PBEsol predicts that C54 TiSi2 with Cl substituted on Si sites at the (131) twin boundary (Γ = 1/0.73 atoms/nm², orthorhombic axes labelled so that a < b < c) (remark: not checked against measurements) has a Rice-Wang change in the work of separation per solute atom (negative if embrittling) (solute at its most stable site on either fracture surface) of -2.90 eV.
r²SCAN gives interstitial H at the coincidence interface of RuAl(110) with Si-terminated 3C-SiC(111) (one impurity atom per 1.64 nm², near-coincidence match of 13:20 surface cells, in-plane rotation 16.1°, misfit accommodated by straining SiC 0.8% and -1.3%) (remark: this method missed its lab check; an idealized interface, with no sites tried inside the SiC) a Rice-Wang change in the work of separation per solute atom (negative if embrittling) (solute on the RuAl fracture surface) of -0.39 eV and a change in the work of separation per area (solute on the RuAl fracture surface) of -0.04 J/m².
RPBE gives O at the (11-22)[1-100] symmetric tilt grain boundary in hcp Ru (one solute atom per 0.95 nm²) (remark: only its sign in r2SCAN was checked against measurements) a Rice-Wang change in the work of separation per solute atom (negative if embrittling) (solute left where the cleavage finds it) of -3.74 eV.
PBEsol gives interfacial P at coincident Ru(0001)/TaN(0001) (WC type, Ta-terminated) (one impurity atom per 1.01 nm², near-coincidence match of 16:13 surface cells, in-plane rotation 13.9°, misfit accommodated by straining TaN 2.2% and 2.2%) (remark: the same calculation in r2SCAN missed its lab check; an idealized interface, with no sites tried inside the TaN; the conductor would break within itself first) a Rice-Wang change in the work of separation per solute atom (negative if embrittling) (solute on the TaN fracture surface) of -1.40 eV.